Simulation summary

- LiNbO3-type GeO3Zn (R3c): r²SCAN volume 9.5 Å³/atom
- Mg2ZnMoN4 (I-42m), (112) surface, ending in 3 N over Mg2ZnMo, from the bulk band edges: r²SCAN ionization potential 6.37 eV
- Al2InSb3 (Cc), antimony-on-indium antisite: r²SCAN+rVV10 with HSE06 band edges (remark: further charges may be stable) unpaired electrons (charge +2) 0.00, unpaired electrons (charge +1) 1, unpaired electrons (charge 0) 0.00
- BBaBiS4 (C2/m), substitutional chromium impurity at the bismuth site: r²SCAN with HSE06 band edges transition level above valence band (+3/+2) 0.71 eV, transition level below conduction band (+3/+2) 2.07 eV, transition level above valence band (+2/0) 1.04 eV, transition level below conduction band (+2/0) 1.74 eV, transition level above valence band (0/-1) 1.66 eV, transition level below conduction band (0/-1) 1.13 eV
- BaCu2GeS4 (P3_121), substitutional cobalt impurity at the copper site: r²SCAN with HSE06 band edges (remark: further charges may be stable) transition level above valence band (+1/0) 0.94 eV, transition level below conduction band (+1/0) 1.45 eV, transition level above valence band (0/-1) 2.30 eV, transition level below conduction band (0/-1) 0.09 eV
- Ba2ZnSe3 (Pnma), (100) surface, ending in half a plane of Ba over Se, from the bulk band edges: r²SCAN+rVV10 electron affinity 2.52 eV
- B2CaO6Si (R-3), hydrogen at an interstitial site, at the chemical potential limit most favorable to the defect: r²SCAN with HSE06 band edges formation energy with Fermi level at valence band top (charge +1) -1.86 eV, formation energy with Fermi level at valence band top (charge -1) 6.77 eV
- monoclinic HfO2 (P2_1/c), substitutional lanthanum impurity at the hafnium site paired with a substitutional carbon impurity at the oxygen site: HSE06 (remark: the host may rearrange around C_O–La_Hf(+5); C_O–La_Hf(+5) may not be converged) metastable transition level above valence band (+5/+4) 2.89 eV, metastable transition level below conduction band (+5/+4) 2.80 eV